{"formula": "cubic Cd3SiO5", "sg": "P-43m, cubic", "xc": "HSE", "calculated VBM–CBM gap [eV]": 1.66}